DFT results

[DFT (PBE)] Ba₂SbF [P4/mmm]: volume = 35.6 Å³/atom